## Y2AgZn2 (space group C2/m)
r²SCAN results
mean Bader basin volume (Y): 18.2 Å³
mean Bader basin volume (Ag): 25.2 Å³
mean Bader basin volume (Zn): 24.2 Å³

## BiPmRb2S4 (space group P2/m)
r2SCAN+rVV10 results
mean Bader basin volume (Rb): 27.6 Å³
mean Bader basin volume (Pm): 18.7 Å³
mean Bader basin volume (Bi): 22.4 Å³
mean Bader basin volume (S): 32.9 Å³

## LaO6Sr2W (space group P-1)
r2SCAN+U results
mean Bader basin volume (Sr): 16.9 Å³
mean Bader basin volume (La): 18.2 Å³
mean Bader basin volume (W): 9.8 Å³
mean Bader basin volume (O): 14.7 Å³

## CeCsLiS3 (space group P21/m)
r2SCAN+rVV10 results
mean Bader basin volume (Cs): 37.9 Å³
mean Bader basin volume (Li): 3.5 Å³
mean Bader basin volume (Ce): 18.7 Å³
mean Bader basin volume (S): 35.0 Å³